Calculated properties

The neutral point defect B_i in SnInNi6 (P-6m2) (24-atom cell, from the pure elements) was studied in optB86b-vdW (remark: doubtful: it includes the strain energy of another functional's geometry), where its energy of formation equals -0.4 eV.